DFT results

| Compound | Space group | Case | Theory | Remark | Result |
|---|---|---|---|---|---|
| hafnium zirconate | Pc, #7 | Ta substituting for Hf, polar orthorhombic phase, Hf and Zr in alternate (001) planes, charge -1, spin 1, about C1 symmetry, nucleus: Ta with 7 O at 2.11 to 2.30 Å, part of the defect and with the most spin | hybrid DFT (HSE06) | - | net unpaired spin inside the atomic Voronoi polyhedron 1.273 electrons; s-projected spin magnetization within the atom's PAW sphere 0.129 electrons; PAW-sphere p spin population of the atom 0.002 electrons; integrated d spin density inside the atomic PAW sphere 1.227 electrons; f-orbital spin population in the atom's PAW sphere 0.002 electrons |
| 3C-SiC | F-43m | B on Si's site next to a vacancy of Si, 3C polytype, charge -1, spin 1, about Cs symmetry, nucleus: Si with 4 C at 1.84 to 1.90 Å, 3.73 Å from the atom with the most spin, mean of 2 alike | hybrid DFT (HSE06) | the ground state is unsure; may be spin-contaminated | net unpaired spin inside the atomic Voronoi polyhedron 0.010 electrons; s-projected spin magnetization within the atom's PAW sphere -0.003 electrons; PAW-sphere p spin population of the atom -0.008 electrons; integrated d spin density inside the atomic PAW sphere 0.011 electrons |
| alpha-quartz SiO2 | P3221 | Mg on Si's site next to interstitial Na, charge 0, spin 1/2, about C1 symmetry, nucleus: Mg with 4 O at 1.82 to 1.97 Å, part of the defect, 1.97 Å from the atom with the most spin | hybrid DFT (HSE06) | - | net unpaired spin inside the atomic Voronoi polyhedron -0.008 electrons; s-projected spin magnetization within the atom's PAW sphere -0.002 electrons; PAW-sphere p spin population of the atom -0.002 electrons; integrated d spin density inside the atomic PAW sphere -0.001 electrons |
| monoclinic hafnium(IV) oxide | - | Si substituting for Hf paired with Sn substituting for Hf, charge +1, spin 1/2, about C1 symmetry, nucleus: Hf with 7 O at 2.02 to 2.28 Å, 2.15 Å from the atom with the most spin | PBEsol on HSE06 geometries | - | net unpaired spin inside the atomic Voronoi polyhedron -0.002 electrons |
| alpha-aluminum(III) oxide | - | interstitial Ni atom, charge -1, spin 1/2, about C1 symmetry, nucleus: Ni with 3 O at 1.97 to 2.22 Å and 4 Al at 2.18 to 2.28 Å, part of the defect and with the most spin | PBEsol on HSE06 geometries | this charge is never the stable one | net unpaired spin inside the atomic Voronoi polyhedron 0.200 electrons |
| monoclinic zirconium(IV) oxide | - | Ga substituting for Zr paired with Si substituting for Zr, charge 0, spin 1/2, about C1 symmetry, nucleus: Si with 4 O at 1.64 to 1.66 Å, part of the defect, 2.88 Å from the atom with the most spin | PBEsol on HSE06 geometries | a lower, rearranged state exists | net unpaired spin inside the atomic Voronoi polyhedron -0.003 electrons |
| gallium monophosphide | - | Pt substituting for Ga, charge -2, spin 1/2, about Cs symmetry, nucleus: P with 3 Ga at 2.31 to 2.32 Å and 1 Pt at 2.33 Å, 2.33 Å from the atom with the most spin | hybrid DFT (HSE06) | - | net unpaired spin inside the atomic Voronoi polyhedron 0.022 electrons; s-projected spin magnetization within the atom's PAW sphere -0.001 electrons; PAW-sphere p spin population of the atom 0.003 electrons; integrated d spin density inside the atomic PAW sphere 0.004 electrons |
| β-Si3N4 | P63/m | Ag on Si's site, charge -2, spin 1/2, about Cs symmetry, nucleus: Si with 4 N at 1.65 to 1.76 Å, 3.14 Å from the atom with the most spin, mean of 2 alike | r2SCAN on HSE06 geometries | - | net unpaired spin inside the atomic Voronoi polyhedron 0.005 electrons |